Calculated properties

Q: What does r²SCAN-D4//ωB97X-D3(BJ) give for the gas-phase dissociative electron attachment e⁻ + Te(NH2)(OtBu) → Te(NH2)⁻ + OtBu (remark: not checked against measurements)?
A: The thermochemical threshold energy at 0 K is 0.70 eV.

Q: What does r²SCAN on r²SCAN+rVV10 geometries give for a surface Ti atom (bonded to 9 Ti, and to 2 Cl and Mo of the adsorbate; level with the adsorbate-free surface's top heavy atom; one of 2 alike) beside the adsorbed product of the step MoCl5 → MoCl4* + Cl* on adsorbate-free Ti(0001) (surface coverage 0.84 nm⁻²) (remark: the product may have lower forms)?
A: The Bader charge of Ti (ground state) is 0.55 e, the Bader charge of Ti (with the core hole, counting its charge) is -0.19 e and the range of the initial-state Ti 2p3/2 shifts over the like atoms (highest less lowest) is 0.17 eV.

Q: What does r²SCAN give for an O atom (bonded to 3 Ga; 3.84 Å from the defect) at an O vacancy (charge +2; the missing O was bonded to 1 In, 1 Ga and 1 Zn; nearest metals In at 2.1 Å, Zn at 2.3 Å, Ga at 2.6 Å, Ga at 3.7 Å and Ga at 3.9 Å) in amorphous phase of In-Ga-Zn-O with 1:2:1 cation stoichiometry (remark: not checked against measurements; a learned potential made the glass; without the cell's charged background, about 0.2 eV higher per unit of positive charge; with the core hole its sign may differ)?
A: The initial-state O 1s binding-energy shift (relative to its element's mean in the defect-free film) is 0.13 eV and the initial-state O 1s binding-energy shift (relative to the same atom without the defect) is -0.04 eV.

Q: What does HSE give for a vacancy of Al in zinc-blende AlAs [F-43m] (net spin 1 μB at charge -2 and 0 μB at charge -3) (remark: such values missed their lab check)?
A: The relaxation energy (charge -2, from the geometry of charge -3) is 0.28 eV, the Huang Rhys factor (charge -2, from the geometry of charge -3) is 18, the effective phonon energy (charge -2, along the -2/-3 configuration coordinate) is 15 meV, the relaxation energy (charge -3, from the geometry of charge -2) is 0.36 eV, the Huang Rhys factor (charge -3, from the geometry of charge -2) is 22 and the effective phonon energy (charge -3, along the -2/-3 configuration coordinate) is 15 meV.

Task: estimate the PBE0-D3(BJ)/SMD//B3LYP-D4 result for the aqueous cleavage of the Si-Si bond of Si(OH)3-Si(SiH3)(GeH3)2 (a cluster model of SiGe) by HF2⁻ (3 further explicit waters, etchant at 1 mol/L, associative path) (remark: this method missed its lab check).
Answer: Gibbs energy of the product complex relative to the separated reactants (25 °C) -76.6 kJ/mol

Task: estimate the PW6B95-D3(BJ)//ωB97X-D3(BJ) result for the gas-phase ligand exchange Zr(N(CH3)2)4 + Si2H6 → ZrH(N(CH3)2)3 + CH3N(CH3)SiH2SiH3 (remark: not checked against measurements).
Answer: reaction enthalpy at 298 K 53.4 kJ/mol

Q: What does DD-PBE0 on HSE06 geometries give for Ca on the Hf site neighboring N on the O site (CaHf–NO) in monoclinic hafnium oxide [P21/c] (charge -2, spin 1/2, on the O site with 4 Hf at a mean 2.20 Å, about C1 symmetry, nucleus: Hf with 6 O at 2.04 to 2.30 Å and 1 N at 2.14 Å, 2.14 Å from the atom with the most spin) (remark: the isotropic part lacks core polarization)?
A: The isotropic ¹⁷⁷Hf hyperfine coupling a is -18.9 MHz and the axial ¹⁷⁷Hf hyperfine coupling b (A∥ = a + 2b) is 1.00 MHz.

Task: estimate the PBEsol ΔSCF on r²SCAN+rVV10 geometries result for a C atom (in CH3Cd; bonded to 3 H and Cd) of reacted CdMe2 (split into CH3Cd (on Cu) and CH3 (on Cu)) on adsorbate-free Cu(111) (surface coverage 1.14 nm⁻²) (remark: not checked against measurements; other products may be lower; the hole is probably overscreened in this small cell; a charge-transfer final state, so the main line may lie higher).
Answer: core-level C 1s binding-energy shift (relative to C bonded to 3 H and Cd in gaseous CdMe2, after adding the adsorbate-free surface's work function) -1.37 eV

Task: estimate the HISS result for an In vacancy close to the interface between Al2O3 and the In-terminated InP(001) surface (IF 1, upper cation-terminated (001) InP face against Al2O3, depth 1.2 Å in InP, NN: 2 O, 2 P) (remark: one site in one model; the defect moves or rebonds away from this site; includes a wider rearrangement of the stack; not converged with the cell's size; a charge may be bound only by the small cell; the same calculation in HSE06 missed its lab check).
Answer: transition level above valence band of InP (+3/+1) 0.69 eV

Task: estimate the ωB97M-V/SMD//B3LYP-D4 with 12 explicit outer waters and a learned potential's vibrations result for the aqueous conversion of [As(H2SiO4)(OH)2]⁻ (trigonal pyramidal, singlet, ligand bound by 1 O, protonated at O ×2) to [AsO(H3SiO4)(OH)]⁻ (trigonal pyramidal, singlet, ligand bound by 1 O, protonated at O ×3) (balanced by liquid water; ligand, in any protonation state: silicate) (remark: not checked against measurements; unsure by about 10 kJ/mol).
Answer: standard Gibbs energy change at 25 °C 13.0 kJ/mol

Q: What does r²SCAN give for an extra Pt atom in amorphous Ta50C25N25 (relaxed from the largest voids, mean over sites) (remark: this method missed its lab check; a learned potential made the glass; other atoms move most in some hops; the glass settled further at some sites; single hops understate the barrier to diffusion)?
A: The barrier of the easiest single hop is 1.74 eV.

Q: What does PBE0-D3(BJ) on r²SCAN+rVV10 geometries give for one Xe atom in amorphous GeS2 network (bottleneck of one cell, d(center–nearest atom) = 1.48 Å in the unperturbed host, guest–host d_min = 3.29 Å for Xe···S) (remark: not checked against measurements; a learned potential made the glass; the barrier is only a lower bound for its path; the top is approximate, as no saddle converged)?
A: The barrier to permeation (highest point of the easiest path through the glass, relative to the free gas) is 1.14 eV and the barrier to diffusion (highest point of the easiest path through the glass, relative to the lowest site) is 1.32 eV.